Computed values

[DFT-r2SCAN] a-InGaZnO4 (low density, 4.75 g/cc), O atom (neighbours Zn at 1.96 Å (which has 4 O), In at 2.28 Å (5 O), In at 2.30 Å (6 O), In at 2.31 Å (3 O); 3.04 Å from the defect) at an O vacancy holding one H (charge -1; as H on metal; the missing O was bonded to 2 In and 1 Zn; nearest metals In at 1.4 Å, In at 2.4 Å, Zn at 2.6 Å, Ga at 3.1 Å and In at 3.7 Å) (remark: such values missed their lab check; a learned potential made the glass; metals trap two of the electrons, and in HSE06 such forms are almost never as stable as charge +1; the sign means little, as η is near 1): NQCC C_Q for ¹⁷O = -2.09 MHz, quadrupole asymmetry parameter η = 0.84